Calculated properties

According to r2SCAN+rVV10, tetragonal CsBO2 in No. 92 has a density of 4.03 g/cm³, an energy above competing phases of 42 meV/atom and a cohesive energy of 5.62 eV/atom. Experiment gives CsBO2 (cubic) a density of 3.7 g/cm³ (approximate).

At the DFT-r2SCAN level, triclinic In7Re(BO3)8 in No. 2 shows a volume of 10 Å³ per atom.

According to DFT-r2SCAN, Ni3Zn2Ge4 in P-3m1 has a shear modulus of 36 GPa and a Young's modulus of 98 GPa.

According to r2SCANh, tetragonal PdCd15Ge8Si8P32 in No. 82 has a net moment of 0.0 μB per atom.